DFT results

Mo(110) (clean), loss peak (mostly the antisymmetric C-H stretch of CH3 bonded to Si) in the infrared difference spectrum (after less before, reacting groups only, field normal to the surface, 20 cm-1 line width) of the step F* + SiMe3* → SiMe3F (earlier: SiMe3F dissociates at its bond to F), cell area 1.1 nm² by r²SCAN+rVV10 (remark: such values missed their lab check in r2SCAN+rVV10; the product may have lower forms) => harmonic frequency 3084 cm⁻¹